{"compound": "BAlAs2", "space_group": "Pmm2", "system": "+1.5% biaxial strain in the (001) plane", "method": "DD-RSH-CAM", "calculated energy band gap [eV]": 0.87}